Computed values

According to DFT-PBE, ilmenite NaBiO3 (R-3) has a CBM effective mass of 0.35 m_0.
Measurements on unstrained TiO2 (anatase, I41/amd) find a smallest direct gap of 3.5 eV. At the hybrid DFT (HSE06) level, TiO₂ (P4₂/nmc) (on the lattice of HfO2) shows a computed smallest direct gap of 3.594 eV.
At the DFT-PBEsol level, YNaF₄ (R-3m) (remark: doubtful) shows a reciprocal of the direction-averaged inverse hole effective mass of 2.132 m_0.
At the WC level, cubic perovskite TiCaO₃ (remark: doubtful) shows a reciprocal of the direction-averaged inverse hole effective mass of 1.285 m_0.
At the PET-OMAD-S (machine-learned potential) level, GeSiO₄ (P2₁/c) (-0.5% uniaxial strain along [100]) shows an average volume per atom of 8.6 A^3/atom.
At the DFT (LDA) level, Co₃Fe₃S₈ (R-3m) (-1.5% biaxial strain in the (0001) plane) shows an electronic DOS in a window of about ±0.4 eV centered on the Fermi energy of 0.814 states/eV per atom, a spin polarization near the Fermi level of -25.24 % and a largest local magnetic moment (spin contribution) of 1.335 μB.
According to DFT-PBE, Mn₂SSe (P3m1) (+0.8% biaxial strain in the (10-10) plane) (remark: not the ground state) has a magnetic moment of 2.49 μ_B/atom.
According to GFN1-xTB (tight binding), Nb₄S₅Se₃ (P3m1) (+3% biaxial strain in the (0001) plane) has an electronic DOS in a window of about ±0.4 eV centered on the Fermi energy of 1.052 states/eV per atom, a ΔE vs. the undeformed cell of 10.51 meV/atom and an avg. in-plane stress (+ = tension) of 2.955 GPa.